First-principles data

With HISS, we obtain for a 2D sheet of In3SeF7 (space group P3m1) (2 layers thick) a theoretical E_g^dir of 4.571 eV.
Calculations on the neutral silicon vacancy (V_Si) in Ta3Si2 (space group P4/mbm) (30-atom cell, Si-rich growth conditions) with SCAN+rVV10 (remark: doubtful: it includes the strain energy of another functional's geometry) yield a ΔE_f of 1.91 eV.
Calculations on the neutral tin vacancy (V_Sn) (site 1 of 6) in Sn6Ge9Si (space group Cm) (32-atom supercell) with PBEsol (remark: doubtful: it relaxed to a cell whose proportions differ from the given one's by over 8%) yield a density of states within about 0.4 eV of the Fermi energy of 0.226 states/eV per atom.
With PBEsol, we obtain for a film with its surfaces parallel to the (001) planes of Pt2Ta (~10 Å thick) a work function φ of 5.03 eV.